Simulation summary

formula; symmetry; case; method; remark; result
zinc-blende InP; F-43m; Pb on In's site, charge +1, no free-carrier scattering, 1e20 defects/cm³; r²SCAN + T-matrix and Boltzmann transport; this method missed its lab check on dopants that give free carriers; "mean phonon-defect scattering rate at 0.5 THz (mass perturbation only) 0.037 ns⁻¹; mean phonon-defect scattering rate at 1 THz (mass perturbation only) 1.2 ns⁻¹; mean phonon-defect scattering rate at 1.5 THz (mass perturbation only) 34 ns⁻¹; mean phonon-defect scattering rate at 2 THz (mass perturbation only) 24 ns⁻¹; mean phonon-defect scattering rate at 3 THz (mass perturbation only) 14 ns⁻¹"
α-cristobalite SiO2(101) with 4.9 Q3 silanols (single Si-OH) per nm²; -; "reaction O-SiH3* + H2O → O-SiH2(OH)* + H2 (co-reactant's ligand exchange; following O-H* + SiH3(NiPr2) → O-SiH3* + HNiPr2; the grafted Si is bonded to one O of the surface), lateral cell area of 1.63 nm²"; rev-vdW-DF2//r²SCAN+rVV10; not checked against measurements; "binding energy before reaction (negative if bound) -0.66 eV; energy of reaction between isolated reactants and isolated products -1.27 eV; ΔE_rxn from the separated reactants to the separated products, at the most favourable site found -1.34 eV; ΔE_rxn from the separated reactants to the adsorbed products, prior to desorption -1.36 eV; E_des (product) 0.09 eV"
OH-terminated amorphous HfO2 (6.7 OH nm⁻²); -; "reaction O-H* + MoCl5 → O-MoCl4* + HCl at a full inhibitor layer of butanethiol (bound by BuSH + OH* → C4H9S* + H2O; 3.3 per nm²), less one molecule per cell,, supercell area 1.19 nm², p_gas = 10 Pa"; transition-state theory on r²SCAN+rVV10; "not checked against measurements; one patch of a glass that a learned potential made; with estimated vibrations"; "log₁₀ of the net reaction rate per surface site (s⁻¹) at 250 °C, side reactions ignored 4.1; log₁₀ of the net reaction rate per surface site (s⁻¹) at 400 °C, side reactions ignored 4.1; log₁₀ of the net reaction rate per surface site (s⁻¹) at 550 °C, side reactions ignored 4.0"
amorphous oxide with a metal composition of In:Ga:Zn = 2:2:1; -; "Ga atom (bonded to 5 O; to 4 O without the defect; 3.98 Å from the defect) at interstitial H (charge -1; as H on metal; nearest metals Zn at 1.6 Å, In at 2.0 Å, In at 3.3 Å, Ga at 3.4 Å and In at 3.6 Å)"; LAK on r²SCAN geometries; "such values missed their lab check; a learned potential made the glass; usually not the lowest form at this charge; includes a lasting rearrangement of the glass"; ⁷¹Ga NMR quadrupolar coupling parameter C_Q 8.3 MHz
reaction SiC* → C* + Si* on Al-terminated θ-CuAl2(001); -; -; harmonic transition-state theory on r²SCAN+rVV10//rev-vdW-DF2; "the same calculation in rev-vdW-DF2 missed its lab check on barriers; the saddle has no imaginary mode on a rigid slab"; "lg(k_fwd/s⁻¹) at 200 °C 6.3; lg(k_fwd/s⁻¹) at 300 °C 7.4; lg(k_fwd/s⁻¹) at 400 °C 8.2; log10(k_rev/s⁻¹) at 300 °C, per site at unit coverages 4.0"
GaP(001)-2×2:H; -; neutral Al atom on Ga's site, each dimer carrying one hydrogen atom, supercell area 1.18 nm²; RPBE//r²SCAN+rVV10; r2SCAN+rVV10 missed its lab check; "segregation energy from the tenth atomic layer to the second atomic layer (negative if favourable) 0.05 eV; segregation energy from the tenth atomic layer to the fourth atomic layer (negative if favourable) 0.00 eV; segregation energy from the tenth atomic layer to the sixth atomic layer (negative if favourable) 0.00 eV; segregation energy from the tenth atomic layer to the eighth atomic layer (negative if favourable) 0.00 eV"
β-Ga2O3; -; V_Ga–Ge_Ga center, charge 0, spin 1, on the Ga site with 4 O at a mean 1.84 Å and the Ga site with 4 O at a mean 1.84 Å, about C2h symmetry, nucleus: Ge with 6 O at 1.90 to 1.93 Å, part of the defect, 3.72 Å from the atom with the most spin; DD-PBE0 on HSE06 geometries; the isotropic part lacks core polarization; "isotropic ⁷³Ge hyperfine constant 0.27 MHz; ⁷³Ge dipolar hyperfine constant T (A∥ = a_iso + 2T) -0.06 MHz"
individual N atom on a defect-free, free-standing trigonal prismatic (1H) WS2 monolayer; -; at its deepest site; r²SCAN+rVV10; a lower state that displaces an atom of the sheet isn't counted; "distance to the membrane center plane 0.00 angstrom; Bader charge on N -1.06 e; magnetic moment in the PAW sphere of N 0.51 μB; closest N···W contact distance between guest and sheet 1.97 angstrom; maximum atomic displacement Δr_max within the membrane 0.14 angstrom; total magnetic moment 1 μB"
antipolar orthorhombic (Pbca) ZrO2 with Y on 6.25% of the cation sites and Ta on 6.25% of the cation sites; -; clamped to the polar phase's (001) plane at +2% biaxial strain, in its own lowest orientation, one quasi-random Zr28Y2Ta2O64 cell; r²SCAN+rVV10; -; "effective CN of Y 6.8; average bond distance of Y to its bonded neighbors 2.284 angstrom; effective CN of Zr 6.7; average bond distance of Zr to its bonded neighbors 2.163 angstrom; effective CN of Ta 6.7; average bond distance of Ta to its bonded neighbors 2.063 angstrom"
P21/c Hf0.5Zr0.5O2 with 6.25% of the cations replaced by Y and 6.25% by Ta; -; relaxed lattice parameters and positions (zero stress), one Hf14Zr14Y2Ta2O64 SQS, no configurational averaging; DFT (LDA); not checked against measurements; ΔE vs. Pca2_1 -37.9 meV per formula unit
amorphous oxide with a metal composition of In:Ga:Zn = 3:1:1; -; "In atom (with a share of the trapped electrons; neighbours O at 2.06, 2.07, 2.18 and 2.18 Å; nearest metal In at 2.72 Å; 2.48 Å from the defect) at interstitial H (charge -1; as a hydroxyl; nearest metals Ga at 2.3 Å, In at 2.5 Å, In at 2.5 Å, In at 2.8 Å and Ga at 2.9 Å)"; LAK ΔSCF on r²SCAN geometries; "not checked against measurements; a learned potential made the glass; it may ionize in a larger cell; metals trap two of the electrons, and in HSE06 such forms are almost never as stable as charge +1; includes a lasting rearrangement of the glass; without the cell's charged background, about 0.2 eV higher per unit of positive charge"; ΔBE(In 3d) relative to the In mean in the defect-free film -0.71 eV
CH3N(C)CHCH2 adsorbed on the Al/Co termination of CoAl(110); -; -; r²SCAN+rVV10//rev-vdW-DF2; "the same calculation in rev-vdW-DF2 missed its lab check; the slab's lower magnetic state isn't used"; ΔE_f (vs. CH4(g), NH3(g), H2(g)) 4.37 eV
reaction Ir(EtCp)(CO)2* + O* → Ir(cyclo[C(CHCH3)CHCHCHCH])(CO)2* + OH* on Ir(111); -; -; rev-vdW-DF2; this method puts whole depositions too far uphill; Δ_rE for separately adsorbed species -0.40 eV
wurtzite GaN containing 8.33 at.% indium relative to total cations; -; relaxed lattice parameters and positions (zero stress), one Ga44In4N48 SQS, no configurational averaging; DFT-PBEsol; the same calculation in r2SCAN+rVV10 missed its lab check; "optical dielectric constant normal to the c-axis 6.06; ion-clamped dielectric constant parallel to c 6.25"
amorphous In-Ga-Zn oxide (In:Ga:Zn = 2:3:1); -; "O atom (bonded to 1 In and 2 Ga; to 1 In and 3 Ga without the defect; 3.30 Å from the defect) at interstitial H (charge -1; as a hydroxyl; nearest metals Zn at 2.5 Å, Ga at 2.5 Å, Ga at 2.6 Å, Ga at 2.8 Å and Ga at 3.2 Å)"; HSE06 on r²SCAN geometries; "such values missed their lab check; a learned potential made the glass; metals trap two of the electrons, and in HSE06 such forms are almost never as stable as charge +1"; ¹⁷O quadrupolar coupling constant C_Q 5.34 MHz
α-PbO2-type polymorph of TiO2 with 1 substitutional C (Ti site) per 8 TiO2 units; -; zero-stress equilibrium geometry, P1 symmetry; r²SCAN+rVV10; "not checked against measurements; the α-PbO2-type cell's phonons weren't tested"; "average length of the bonds to titanium 1.917 angstrom; effective coordination number (ECN) of titanium 5; average length of the bonds to carbon 1.291 angstrom; effective coordination number (ECN) of carbon 3"
HfCl4 adsorbed on Ge(100)-(2×1), with one OH and one H on each dimer, and every OH on the same side of the row; -; coverage 0.78 per nm², intact; RPBE-D3//r²SCAN+rVV10; "not checked against measurements; at best metastable, as a reacted form is lower in r2SCAN+rVV10"; adsorption energy, defined as E(adsorbate/surface) − E(surface) − E(free adsorbate) -1.21 eV
the gas-phase dissociative ionization e⁻ + ZrCl(OMe) → ZrCl + OCH3⁺ (rearranged) + 2 e⁻; -; -; B2GP-PLYP-D3(BJ)//ωB97X-D3(BJ); "not checked against measurements; a ground state's spin is unsure"; thermochemical onset at 0 K 12.57 eV
3C-CSi; -; Ca_C center, q = +3, spin 1/2, with off-center relaxation of Ca, phonon-electron scattering omitted; HSE06 (partly with r²SCAN force constants) + T-matrix and Boltzmann transport; "the same calculation in r2SCAN missed its lab check on dopants that give free carriers; the defect's scattering is probably a little low; leaves out scattering by the defect's spin or reorientation; may not be converged in the phonon mesh; from a small supercell, whose images affect the defect strongly"; "n_defect for a 10% reduction in κ_L at room temperature 2.3e+18 per cm³; n_defect for a 50% reduction in κ_L at room temperature 3.1e+19 per cm³"
Si-terminated C54 TiSi2(010) with one adsorbed Cl atom per cell; -; cut with its top layer 0.72 Å above the next (Ti) layer, 163 Å² surface cell, with a the shortest axis and c the longest; DFT-r2SCAN; "not checked against measurements; the bare face reconstructs in this cell"; "fraction of reflected electrons with conserved in-plane wavevector 0.67; share of reflected electrons that change band 0.39"
β-Si3N4(0001) bearing 6.0 OH groups and 6.0 NH groups per nm²; -; reaction O-H* + SiMe3(NMe2) → O-SiMe3* + HNMe2 (first ligand exchange), lateral cell area of 1.50 nm²; ωB97M-V//r²SCAN+rVV10; not checked against measurements; "binding energy before reaction (negative if bound) -0.88 eV; energy of reaction between isolated reactants and isolated products -0.99 eV; ΔE_rxn from the separated reactants to the separated products, at the most favourable site found -1.07 eV; ΔE_rxn from the separated reactants to the adsorbed products, prior to desorption -1.78 eV; E_des (product) 0.79 eV"
lone Ge adatom on H/Si(111) with every first-layer Si atom bearing one H; -; -; r²SCAN+rVV10; -; "shortest distance to an H atom at the transition state of the lowest-barrier hop 1.97 angstrom; height h at the TS of the most favorable hop, above the top atom of the clean surface 0.19 angstrom; unsigned Hirshfeld spin moment of the adatom in the transition state for the easiest hop 0.00 μB"
gas-phase reaction SiH3Ph → SiH3 + Ph; -; -; a collision-limit estimate on PBE0-D3(BJ); not checked against measurements; "log10 of an upper bound on the high-pressure rate constant in s⁻¹ at 200 °C -24.5; log10 of an upper bound on the high-pressure rate constant in s⁻¹ at 300 °C -16.9; log10 of an upper bound on the high-pressure rate constant in s⁻¹ at 400 °C -11.6"
hexagonal MoPZr; P-62m; structure optimized with r2SCAN; DFT-r2SCAN; -; "ρ₀λ product along a (constant mean free path approximation) 38.3 ×10⁻¹⁶ Ω m²; resistivity–mean free path product for transport along c, constant-λ approximation 17.8 ×10⁻¹⁶ Ω m²; product of bulk resistivity and electron mean free path ρ_0λ (constant λ, conductivity averaged over directions) 27.6 ×10⁻¹⁶ Ω m²"
AlCl3 adsorption complex on clean Rh(111); -; coverage 1.01 per nm², reacted: split into AlCl2 (on Rh) and Cl (on Rh), 1 Al-Cl bond opened; rev-vdW-DF2; "the same calculation in r2SCAN+rVV10 missed its lab check; counts from the monomer, though the vapour can be largely dimers; other products may be lower"; adsorption energy with surface reaction, referenced to the gas-phase molecule (exothermic negative) -2.28 eV
amorphous In-Ga oxide (In:Ga = 1:1); -; "In atom (bonded to 5 O; 2.83 Å from the defect) at interstitial H (charge +1; as a hydroxyl; nearest metals In at 2.6 Å, In at 2.7 Å, Ga at 2.8 Å, In at 2.8 Å and Ga at 2.9 Å)"; DFT-r2SCAN; "such values missed their lab check, which had only other elements; a learned potential made the glass"; "¹¹⁵In C_Q 288 MHz; EFG asymmetry parameter η 0.20"
lone P atom on a substrate-free monolayer of hexagonal BN with one vacant B site; -; -; rev-vdW-DF2 on r²SCAN+rVV10 geometries; "r2SCAN+rVV10 missed the one such barrier measured; partly strain, at r2SCAN+rVV10's lattice constant"; "relative energy ΔE at the permeation TS (vs. free atom) -6.48 eV; energy relative to an adatom on the pristine sheet (at the transition state for passing through) -6.32 eV"
wurtzite GaN; P63mc; Ga on N's site, charge +1, spin 3/2, about C3v symmetry, nucleus: N with 4 Ga at 1.92 to 1.96 Å, 3.26 Å from the atom with the most spin, mean of 9 alike; DFT-HSE06; -; "isotropic part of the nitrogen-14 hyperfine tensor 5.27 MHz; ¹⁴N anisotropic hyperfine constant b (A∥ = a + 2b) 1.29 MHz; ¹⁴N nuclear quadrupole coupling constant 0.46 MHz; EFG asymmetry parameter η 0.28; spin-up minus spin-down electron count in the atom's Voronoi cell 0.073 electrons; s-projected spin magnetization within the atom's PAW sphere 0.006 electrons"
amorphous InGaZnO4 with a low mass density of 5.24 g cm⁻³; -; O atom (bonded to 2 In and 1 Zn at 1.91 to 2.05 Å), quenched structure 8, no defects; HSE06 on r²SCAN geometries; "such values missed their lab check; a learned potential made the glass"; ¹⁷O quadrupolar coupling constant C_Q 6.00 MHz
isolated neutral Ne–Kr atom pair; -; zero of energy at infinitely separated atoms, lowest electronic state obtained; scalar-relativistic LDA; the same calculation in r2SCAN missed its lab check on noble gases' repulsion below 80 eV; "interaction energy ΔE_int at 1 Å 62.89 eV; interaction energy ΔE_int at 1.1 Å 42.79 eV; interaction energy ΔE_int at 1.2 Å 30.32 eV; interaction energy ΔE_int at 1.3 Å 21.99 eV; interaction energy ΔE_int at 1.4 Å 15.99 eV; interaction energy ΔE_int at 1.5 Å 11.50 eV"
gaseous Sn(NHMe)(NEtMe); -; name: (ethylmethylamido)(methylamido)tin; binary-encounter-Bethe (BEB) theory on Hartree-Fock orbitals with an ωB97M-V threshold; not checked against measurements; "total electron-impact ionization cross section at 50 eV 19.8 Å²; total electron-impact ionization cross section at 70 eV 20.6 Å²; total electron-impact ionization cross section at 100 eV 19.8 Å²; total electron-impact ionization cross section at 200 eV 15.4 Å²; total electron-impact ionization cross section at 500 eV 8.87 Å²; total electron-impact ionization cross section at 1000 eV 5.34 Å²"
transition state for gas-phase ligand exchange between SiBr4 and SiH3N(CH3)2 to give SiBr3N(CH3)2 and SiH3Br; -; along the singlet reaction coordinate; ωB97X-D3(BJ); -; "length of the developing silicon–bromine bond 2.50 angstrom; forming-bond Si-Br Mayer BO 0.63"